{"formula": "SmBN₂", "sg": "#167", "xc": "DFT-r2SCAN", "formation energy [eV per atom]": -1.6}
{"formula": "Hf₅In₃N₃", "sg": "#160", "xc": "DFT-r2SCAN", "formation energy [eV per atom]": -1.2}